Sb substituting for Sn in SnGe5Si2 (space group P3m1) (1 in 4) was studied in rev-vdW-DF2, where its electronic DOS in a window of about ±0.4 eV centered on the Fermi energy equals 0.191 states/eV per atom.